Computed values

## GaPdZrLi (space group F-43m), same cell size and shape as LiZrPdAl
PBE0 results
theoretical minimum direct band gap: 2.233 eV

## Cd₂CaCs₂Te₄ (space group C2/m)
evGW0@PBEsol results
theoretical minimum direct band gap: 2.565 eV

## SnTe (tin(II) telluride) (space group Pnma), -1% equibiaxial strain in (100)
HSE06 hybrid DFT results
theoretical minimum direct band gap: 0.809 eV
observed: unstrained SnTe (rock-salt, Fm-3m): band gap 0.3 eV (0 K, direct)

## HgCd₃S₂Se₂ (space group R3m), strained +1.12% in shear between [0001] and [11-20]
HSE06 hybrid DFT results
theoretical minimum direct band gap: 0.979 eV
E_strained − E_unstrained: 0.160 meV atom⁻¹
shear stress: 0.168 GPa

## CdZnS2 (space group P-4m2)
evGW@r²SCAN results
theoretical minimum direct band gap: 2.986 eV

## Al₅P₂As₃ (space group I-4m2)
N12-SX results
theoretical minimum direct band gap: 2.365 eV

## Fr2BaSrF6 (space group Fm-3m), +2% biaxial strain in the (111) plane, other dimensions held
HISS results
theoretical minimum direct band gap: 8.328 eV
E_strained − E_unstrained: 4.820 meV atom⁻¹
mean in-plane stress (negative in compression): 1.544 GPa

## AlBN₂ (space group Pmc2₁), +0.5% equibiaxial strain in (001)
r²SCANh results
theoretical minimum direct band gap: 5.941 eV

## AcBr₂I (space group Cmcm), under uniaxial strain of +3% in the [010] direction
HSE06 hybrid DFT results
theoretical minimum direct band gap: 3.928 eV

## Al₂Ga₄BAs₇ (space group R3m), same cell size and shape as Ga₄Al₂BP₇
HSE06 hybrid DFT results
theoretical minimum direct band gap: 0.961 eV

## Sr2Ag2PAs (space group P-6m2), at 3 GPa
DFT (PBEsol) results
remark: doubtful: the gap is so narrow that the bands may be crossed or inverted
theoretical minimum direct band gap: 0.088 eV

## Al₃BP₄ (space group Amm2)
WC results
theoretical minimum direct band gap: 0.969 eV

## Y₂SiMoO₈ (space group I-4), -1.2% equibiaxial strain in (001)
HSE06 hybrid DFT results
theoretical minimum direct band gap: 3.911 eV

## scheelite-type barium molybdate (space group I4₁/a), under uniaxial strain of +0.8% in the [100] direction
DD-r²SCANH results
theoretical minimum direct band gap: 7.037 eV
observed: unstrained BaMoO4 (scheelite, I41/a): optical gap 4.47 eV (powder, ball-milled 30 min at 850 rpm, crystallite size 27 nm, UV-Vis absorption)

## CsBi2F7 (space group Cmmm), +0.75% uniaxial strain along [001]
WC results
theoretical minimum direct band gap: 3.541 eV

## Cu2CaGeS2Te2 (space group Fmm2)
DFT-LDA results
theoretical minimum direct band gap: 1.000 eV

## RbTlSe (space group F-43m)
DD-RSH-CAM results
theoretical minimum direct band gap: 2.615 eV

## Hg₂Mg₂Se₃Te (space group P3m1), +2% equibiaxial strain in (0001)
HSE06 hybrid DFT results
theoretical minimum direct band gap: 0.808 eV
E_strained − E_unstrained: 5.824 meV atom⁻¹
mean in-plane stress (negative in compression): 1.548 GPa

## AgInSnS4 (space group I-4)
DD-r²SCANH results
theoretical minimum direct band gap: 2.631 eV

## Sr₃S₂Se (space group P-3m1)
DFT (PBEsol) results
theoretical minimum direct band gap: 2.617 eV

## KClF₂ (space group P6₃/mmc)
evGW0@PBEsol results
theoretical minimum direct band gap: 8.356 eV

## SrCa2P2 (space group P-3m1)
DD-RSH-CAM results
theoretical minimum direct band gap: 2.959 eV

## yavapaiite-type SrGeP₂O₈ (space group C2/m)
HSE06 hybrid DFT results
theoretical minimum direct band gap: 6.670 eV

## ZnCdMg₆S₈ (space group P4/mmm)
r²SCAN+D4 results
theoretical minimum direct band gap: 1.342 eV